First-principles data

[PBEsol] CoNi3Si8 (#221), neutral Co_i, supercell size: 24 atoms, reference: pure elements: formation enthalpy = 0.05 eV
[PBE+D3(BJ)] Bi3Sb3SeTe8 (P1), neutral Se-on-Te antisite (site 1 of 8), 30-atom cell, from the pure elements: formation enthalpy = -0.17 eV
[PET-OMat-S (machine-learned potential)] AlGa2InO6 (#146), neutral Vac_Al, supercell size: 40 atoms, reference: pure elements: formation enthalpy = 11.30 eV
[MACE-MPA-0 (machine-learned potential)] SiMoN2 (P3m1), neutral Mo vacancy, 36-atom cell, from the pure elements: formation enthalpy = 1.71 eV